{"compound": "a-InGaZnO₄", "system": "O atom (bonded to 2 In and 1 Ga; 2.75 Å from the defect) at interstitial H (charge +1; as a hydroxyl; nearest metals In at 2.3 Å, Ga at 2.4 Å, In at 2.5 Å, Ga at 2.6 Å and Ga at 2.9 Å)", "method": "r²SCAN", "remark": "not checked against measurements; a learned potential made the glass; without the cell's charged background, about 0.2 eV higher per unit of positive charge; with the core hole its sign may differ", "O 1s BE shift (initial state only) vs. mean O BE of the defect-free film [eV]": 0.03, "initial-state O 1s core-level binding energy shift relative to the same atom in the defect-free structure [eV]": 0.09}